DFT results

In<sub>3</sub>Ga<sub>3</sub>Se<sub>5</sub>Te [Cm], sheet, 1 layer
functional: PBE0@PBE
remark: doubtful
IP: 6.44 eV

B<sub>2</sub>NAs [C2/m], (010) facet, 5.3 Å film
functional: DFT-PBE
IP: 5.25 eV

Ga<sub>3</sub>AlAs<sub>4</sub> [P3m1], (11-20) facet, 6.1 Å film
functional: DFT-PBE
IP: 5.35 eV

1T-SnSe<sub>2</sub> [P-3m1], sheet, 4 layers
functional: DFT (LDA)
IP: 5.97 eV

Al<sub>2</sub>PAs [R3m], (11-20) facet, 11.8 Å film
functional: DFT (LDA)
IP: 5.67 eV

Bi3Sb2AsSe3Te6, sheet
functional: DFT (LDA)
remark: doubtful
IP: 5.56 eV

W<sub>2</sub>SSe<sub>3</sub> [Pmn2<sub>1</sub>], sheet, 1 layer
functional: r2SCAN+D3(BJ)
remark: doubtful
IP: 5.59 eV

KInTe2 [I4/mcm], (101) surface, 11.3 Å film
functional: HSE06@PBE
IP: 5.27 eV

WMoTe4 [Pmma], sheet, 3 layers
functional: DFT (LDA)
IP: 4.99 eV

Ga<sub>2</sub>PSb [P3m1], (11-20) facet, 4.1 Å film
functional: DFT-PBE
IP: 5.32 eV

SnGe<sub>4</sub>Se<sub>2</sub>Te<sub>3</sub> [Cm], (010) facet, 6.2 Å film
functional: DFT-PBEsol
IP: 4.76 eV

HfZrSSe<sub>2</sub>Te, sheet
functional: r2SCAN+rVV10
IP: 5.35 eV

Tl<sub>3</sub>AsSe<sub>3</sub> [R3m], (11-20) facet, 4.9 Å film
functional: WC
IP: 4.42 eV

MgGeP<sub>2</sub> [I-42d], (110) facet, 4.1 Å film
functional: SCAN
IP: 5.90 eV

WMoS<sub>2</sub>Te<sub>2</sub> [Cm], sheet, 2 layers
functional: HSE06@PBE
IP: 5.14 eV

Al<sub>2</sub>GeSiO<sub>7</sub> [Cm], (010) facet, 7.8 Å film
functional: DFT-PBEsol
IP: 7.41 eV